| Crystal | Space group | System | Functional | Remark | Result |
|---|---|---|---|---|---|
| AgBSe2 | P-1, triclinic | - | DFT (LDA) | - | calculated Eg 1.04 eV |
| LaPt4Al3 | C2/m, monoclinic | - | DFT (PBEsol) | doubtful: two programs disagree under PBEsol | refractive index at a wavelength of 193 nm 1.824 |
| Ta5W4Pd | P4/mmm | (110) surface, 9.1 Å film | r²SCAN+SOC | - | calculated Eg 0.00 eV |
| BaFe2Se4 | I4/m, tetragonal | - | DFT (PBEsol) | not the ground state; doubtful | average volume per atom 21.9 Å3/atom |
| AgPt3Cu2Al10 | Amm2, orthorhombic | - | MACE-MPA-0 (machine-learned potential) | - | bulk modulus B 112 GPa |
| BaPd6Ge4 | P-6m2, hexagonal | Zn_Ge (9-fold site), 1 in 12 | SG4 | doubtful: it includes the strain energy of another functional's geometry | substitution energy E_sub 0.33 eV |
| Mg3Y4Bi | R-3m | (10-10) surface, 7.7 Å film | WC | - | calculated Eg 0.00 eV |
| Au5Sn | R32, rhombohedral | (10-10) surface plane, 8.8 Å film | hybrid DFT (HSE06) | - | work function Φ 4.78 eV |